First-principles data

| formula | system | functional | remark | piezoelectric stress constant e31 [C/m²] | piezoelectric stress constant e32 [C/m²] | piezoelectric stress constant e15 [C/m²] | piezoelectric stress constant e24 [C/m²] |
|---|---|---|---|---|---|---|---|
| Hf₀.₅Zr₀.₅O₂ (polar orthorhombic, No. 29) doped with Y and P on 6.25% and 6.25% of the cation sites respectively | σ = 0, Hf₁₄Zr₁₄Y₂P₂O₆₄ SQS (one configuration), monodomain, direction 1 = longest axis, direction 3 = +P defined from the fluorite structure | PBEsol | not checked against measurements | -1.17 | -1.43 | 0.02 | 0.76 |
| polar orthorhombic (Pca21) Hf₀.₅Zr₀.₅O₂ with Tm on 12.5% of the cation sites and compensating vacancies on 3.12% of the O sites | σ = 0, Hf₁₄Zr₁₄Tm₄O₆₂ SQS (one configuration), monodomain, direction 1 = longest axis, direction 3 = +P defined from the fluorite structure | LDA | not checked against measurements | 0.67 | -1.04 | 0.31 | 0.95 |